According to r2SCAN on r2SCAN+rVV10 geometries, intact adsorbed SiMe3Cl on clean W(110) surface (adsorbate coverage of 0.88 per nm²) (remark: at best metastable, as a reacted form is lower) has a work function with the adsorbate present of 3.69 eV.
At the r2SCAN on r2SCAN+rVV10 geometries level, the adsorbed product of the step HfCl4 → HfCl3* + Cl* on clean Rh(111) surface (adsorbate coverage of 1.01 per nm²) (remark: the product may have lower forms) shows a work function with the adsorbate present of 5.23 eV.
At the r2SCAN on r2SCAN+rVV10 geometries level, intact adsorbed EtCOOH on bare Mo(110) (coverage 0.89 per nm²) shows a work function with the adsorbate present of 3.92 eV.
According to r2SCAN on r2SCAN+rVV10 geometries, intact adsorbed BCl3 on bare CoSi2(111), ending in a Si-Co-Si trilayer (coverage 0.91 per nm²) (remark: at best metastable, as a reacted form is lower) has a work function with the adsorbate present of 4.84 eV.